First-principles data

tetragonal Mn2NiZn (110) surface [P4/mmm], 6.1 Å film; DFT (PBE) (remark: doubtful: it includes the strain energy of another functional's geometry); γ_surf: 1.89 J m⁻²
Si2CGe [R3m], (11-20) surface, 3.4 Å film; DFT (PBE); γ_surf: 0.43 J m⁻²